First-principles data

Pb<sub>2</sub>Si<sub>4</sub>C<sub>5</sub>Ge (No. 6) was studied in DFT-PBE, where its formation enthalpy equals 0.51 eV per atom.

RbO(100) (No. 71) (film thickness 6.2 Å) was studied in DFT-PBEsol, where its ionization potential (IP) equals 2.02 eV.

Al<sub>2</sub>GaIn<sub>2</sub>AsSb<sub>4</sub> (No. 5) was studied in DFT-r2SCAN, where its effective mass of electrons equals 0.06 mₑ.

Within RPBE, Mg<sub>3</sub>Li<sub>2</sub>As<sub>2</sub>S (No. 123) is found to have a mean density of states in a window of roughly ±0.4 eV centred on E<sub>F</sub> of 0.180 states/eV per atom.

A neutral As-on-Ga antisite (site 5 of 5) in Ga5AlAs6 (P3m1) (36-atom cell, from the pure elements) was studied in DFT-r2SCAN, where its ΔE<sub>f</sub> equals 2.26 eV.

Within DFT-PBEsol, LaTaO4 (P2/c) is found to have a theoretical E<sub>g</sub>^dir of 4.151 eV.

Within DFT-PBEsol, barium silicide (No. 191) is found to have a mean density of states in a window of roughly ±0.4 eV centred on E<sub>F</sub> of 0.522 states/eV per atom.

Ni<sub>2</sub>SrGe<sub>2</sub>(101) (No. 139) (film thickness 3.8 Å) was studied in DFT-PBE, where its mean density of states in a window of roughly ±0.2 eV centred on E<sub>F</sub> equals 0.385 states/eV per atom.

Within DFT-PBEsol, tellurium-I(0001) (film thickness 11.9 Å) is found to have a surface energy of 0.33 J m-2.

Within DFT-r2SCAN, ordered Cd<sub>0.5</sub>Hg<sub>0.5</sub>Te(11-20) (No. 156) (film thickness 9.2 Å) is found to have a ⟨d<sub>NN</sub>⟩ of 2.787 Å, an extent of the slab's atomic coordinates along the surface normal of 7.384 Å and a minimum interatomic distance of 2.763 Å.

LaSO(110) (No. 64) (film thickness 13.4 Å) was studied in rSCAN, where its EA equals 1.70 eV.

Within PBE+D3(BJ), TaWS2Se2 (P-6m2) is found to have a lattice constant a of 3.290 Å and a unit-cell edge length c of 12.33 Å.

Ca2ZrTiO6 (I4/m) was studied in r²SCAN+D3(BJ), where its highest zone-center phonon frequency of the computed cell equals 843.5 cm-1.

Ga<sub>2</sub>In<sub>2</sub>As<sub>2</sub>SbP (No. 6) was studied in DFT-PBE, where its theoretical band gap equals 0.00 eV.

AlMn<sub>3</sub>Ni<sub>4</sub> (No. 229) was studied in DFT-PBEsol, where its mean density of states in a window of roughly ±0.4 eV centred on E<sub>F</sub> equals 0.793 states/eV per atom, its DOS spin polarization near E<sub>F</sub> equals -31.98 % and its maximum spin magnetic moment on a single atom equals 3.310 Bohr magnetons.

Ga substituting for Si in WSiC2 (P63mc) (25% Ga) was studied in DFT (LDA), where its mean density of states in a window of roughly ±0.4 eV centred on E<sub>F</sub> equals 0.431 states/eV per atom.